Calculated properties

Ni<sub>2</sub>ZrSn in Fm-3m
functional: r²SCAN
interband ε2 (0.5 eV): 19
interband ε2 (0.75 eV): 24
interband ε2 (1 eV): 23
interband ε2 (1.25 eV): 17
interband ε2 (1.5 eV): 14
interband ε2 (2 eV): 14

Sr<sub>2</sub>Ir<sub>2</sub>In<sub>3</sub> in C2/m
functional: r²SCAN
interband ε2 (3 eV): 12
interband ε2 (5 eV): 5.1

V<sub>2</sub>Fe<sub>2</sub>Co<sub>2</sub>GeSi in P-4m2
functional: r²SCAN
interband ε2 (0.5 eV): 2.7
interband ε2 (0.75 eV): 35
interband ε2 (1 eV): 21
interband ε2 (1.25 eV): 15
interband ε2 (1.5 eV): 16
interband ε2 (2 eV): 45

LaY<sub>3</sub>Pd<sub>4</sub> in Pm
functional: r²SCAN
interband ε2 (3 eV): 9.9
interband ε2 (5 eV): 7.1

HfZr<sub>3</sub>N in Cm
functional: r²SCAN
interband ε2 (0.5 eV): 61
interband ε2 (0.75 eV): 38
interband ε2 (1 eV): 35
interband ε2 (1.25 eV): 29
interband ε2 (1.5 eV): 27
interband ε2 (2 eV): 23

La3ScAl8 in P3m1
functional: r²SCAN
interband ε2 (3 eV): 16
interband ε2 (5 eV): 8.2

HfGa<sub>7</sub> in Fm-3m
functional: r²SCAN
interband ε2 (3 eV): 17
interband ε2 (5 eV): 5.2

Mg<sub>6</sub>RhPd in I4/mmm
functional: r²SCAN
interband ε2 (0.5 eV): 84
interband ε2 (0.75 eV): 48
interband ε2 (1 eV): 35
interband ε2 (1.25 eV): 31
interband ε2 (1.5 eV): 19
interband ε2 (2 eV): 14